Calculated properties

clean Ru(0001) surface, band of the antisymmetric deformation of CH3 bonded to Si (mixed with the umbrella of CH3 bonded to N; the higher in wavenumber of 2 such; 3 modes per cell) at the reacting site after the step SiMe3* → SiMe2* + Me* (earlier: SiMe3(NMe2) dissociates at its bond to NMe2), 1.0 nm² supercell / r²SCAN+rVV10 (remark: the product may have lower forms) / assigned motion's contribution to the vibrational band: 76 %
orthorhombic antipolar Hf0.5Zr0.5O2 (space group No. 61, Pbca) containing magnesium on 3.12% and tungsten on 3.12% of its cation sites, stress-free, Hf15Zr15MgWO64 SQS supercell, one configuration / HSE06 on r²SCAN+rVV10 geometries (remark: not checked against measurements) / calculated E_gap (counting any defect levels): 3.92 eV
amorphous Ga2O3, O atom (bonded to 3 Ga; 3.29 Å from the defect) at an O vacancy (charge 0; the missing O was bonded to 3 Ga; nearest metals Ga at 1.6 Å, Ga at 1.7 Å, Ga at 1.8 Å, Ga at 3.2 Å and Ga at 3.4 Å) / LAK on r²SCAN geometries (remark: such values missed their lab check; a learned potential made the glass) / NQCC C_Q for ¹⁷O: 4.26 MHz
amorphous InZnO_x (In/Zn = 1/5), In atom (bonded to 5 O; 3.31 Å from the defect) at an O vacancy (charge +2; the missing O was bonded to 1 In and 3 Zn; nearest metals Zn at 2.0 Å, Zn at 2.2 Å, Zn at 2.5 Å, In at 2.6 Å and In at 3.3 Å) / HSE06 on r²SCAN geometries (remark: such values missed their lab check, which had only other elements; a learned potential made the glass) / ¹¹⁵In nuclear quadrupole coupling constant (C_Q): -161 MHz
4H-SiC, interstitial oxygen atom next to the carbon self-interstitial, 4H polytype, charge -1, Cs symmetry, local vibrational mode: the highest of 5 found about its light atoms, mainly a stretch of C-C / r²SCAN / wave number within the harmonic approximation: 1400 cm⁻¹ / harmonic wavenumber ν̃ with the defect's carbon-12 atom replaced by carbon-13: 1383 cm⁻¹ / ω_harm (¹²C → ¹³C at one C 1.41 Å from defect C): 1365 cm⁻¹
amorphous GaZnO_x (Ga/Zn = 5/1), Ga atom (bonded to 5 O at 1.90 to 2.01 Å), non-defective cell, melt-quench realization 8 / r²SCAN with semicore states (remark: such values missed their lab check; a learned potential made the glass) / ⁷¹Ga quadrupole coupling C_Q (eQV_zz/h): 7.8 MHz
a 4-atom Au cluster on monolayer MoTe2, unreacted with the surface / GGA-PBEsol (remark: the same calculation in r2SCAN+rVV10 missed its lab check; the flat form isn't level) / heaped or upright minus flat-lying energy difference: -0.25 eV
cubic Al3InP4 in P-43m, copper-for-indium substitution, ordered phase of the alloy / G₀W₀@r²SCAN + r²SCAN relaxation energies (remark: less sure for a partly filled d or f shell; the host's gap may be too narrow; not converged with the cell's size; not checked against measurements) / (1-/2-) double acceptor level above the valence band: 1.43 eV
NH/TiN(111) (1 ML, bulk-continuation N sites), C atom (in C4H13N2Si; bonded to 3 H and N; one of 4 alike) of the adsorbed product of the step N-H* + SiH(NMe2)3 → N-SiH(NMe2)2* + HNMe2, 1.08 nm⁻² coverage / r²SCAN on r²SCAN+rVV10 geometries (remark: an idealized termination; the product may have lower forms; the hole is probably overscreened in this small cell) / Bader atomic charge q(C) in the core-hole final state, hole charge counted: -0.81 e / Bader electrons gained by the adsorbate upon core-hole creation (overestimates the charge transfer): 0.54
clean Cu(111) surface, surface Cu atom (bonded to 9 Cu, and to Mo of the adsorbate; level with the adsorbate-free surface's top heavy atom) beside the adsorbed product of the step MoCl4* → MoCl3* + Cl* (earlier: MoCl5 dissociates at its bond to Cl), 1.14 nm⁻² coverage / r²SCAN+rVV10 (remark: the product may have lower forms) / shortest Cu–Cu bond length: 2.47 angstrom / largest bonded Cu–Cu distance: 2.53 angstrom / Cu–Mo bond length to the adsorbate: 2.97 angstrom
cubic C in Fd-3m, substitutional tungsten atom, charge +1, spin 1/2, about D2d symmetry, nucleus: C with 4 C at 1.54 to 1.56 Å, 2.96 Å from the atom with the most spin, mean of 8 alike / r²SCAN on HSE06 geometries / local spin population from Voronoi analysis: 0.002 electrons
cubic InP in F-43m, interstitial Li at the In core of the perfect 60° dislocation, Burgers vector 1/2⟨110⟩, line along ⟨110⟩, glide plane (111), core structure: glide set, with a 5/7 ring and a single period, one defect per 16.7 Å of line / HSE06 on r²SCAN geometries (remark: the same calculation in r2SCAN missed its lab check in Si; includes the potential of a charged line, which depends on the cell) / defect–dislocation interaction energy, attraction counted as positive, Fermi energy 0.24 eV above the valence band edge: -0.01 eV / defect–dislocation interaction energy, attraction counted as positive, Fermi energy 1.2 eV above the valence band edge: -0.01 eV
α-cristobalite SiO2(101) with 4.9 single silanols per nm², band of the O-H stretch of OH bonded to Si (one mode per cell) at the reacting site after the step O-HfCl3* + H2 → O-HfHCl2* + HCl (earlier: HfCl4 binds at O-H and loses Cl as HCl), 1.6 nm² cell / GGA-PBEsol (remark: not checked against measurements; the product may have lower forms; rough, from few k-points) / absolute IR intensity A per cell (E ∥ surface, both directions summed): 800 km/mol
NH2NH adsorbed on ethylbenzene-precovered Mo(321) (1.2 PhEt/nm²), 1.67 nm² cell, PhEt: ethylbenzene / RPBE//rev-vdW-DF2 (remark: the same calculation in rev-vdW-DF2 missed its lab check on clean surfaces) / ΔE_form (ref. NH3(g) and H2(g)): 0.73 eV
wurtzite GaN in P63mc, rhodium-for-gallium substitution, charge +1, spin 1/2, about C1 symmetry, nucleus: Ga with 4 N at 1.93 to 1.97 Å, 3.19 Å from the atom with the most spin / r²SCAN on HSE06 geometries (remark: the isotropic part lacks core polarization; in a test radical the isotropic part was over 25% off the all-electron value) / A_iso(⁶⁹Ga): -26.9 MHz / axial hyperfine coupling constant b of ⁶⁹Ga (with A∥ = a + 2b): -1.24 MHz
amorphous In-Ga-Zn oxide (In:Ga:Zn = 1:1:4), 48 Zn atoms, defect-free, quenched sample 5 / r²SCAN with semicore states (remark: such values missed their lab check; a learned potential made the glass) / average magnitude of the ⁶⁷Zn quadrupole coupling constant C_Q over all Zn atoms: 23.3 MHz / mean zinc-67 quadrupolar coupling magnitude C_Q for the 39 atoms with 4 oxygen nearest neighbours: 22.6 MHz / mean zinc-67 quadrupolar coupling magnitude C_Q for the 8 atoms with 5 oxygen nearest neighbours: 22.4 MHz